Simulation summary

| Compound | Case | Method | Remark | Change in Griffith work of interfacial separation per solute atom (Rice-Wang, negative if embrittling), solute at the energetically preferred site on either fracture surface [eV] |
|---|---|---|---|---|
| Au segregated at the Σ5 (210)[001] symmetric tilt grain boundary in bcc Mo | one segregated atom for every 0.89 nm² of boundary | DFT (PBEsol) | only its sign in r2SCAN was checked against measurements | -1.26 |